Calculated properties

| crystal | system | method | remark | bare-surface work function Φ0 [eV] |
|---|---|---|---|---|
| (111) face of bare aluminum | ordered monolayer of the amine C18H39N (R-NH2 → RNH2*, R = octadecyl), 4.15 molecules per nm², 2 per cell | optB88-vdW on rev-vdW-DF2 geometries | not checked against measurements; noisy by about 0.05 eV | 4.21 |